Computed values

DFT-r2SCAN run on Σ33 (554)[1-10] symmetric tilt grain boundary in bcc Ta finished: shortest Ta-Ta distance = 2.52 Å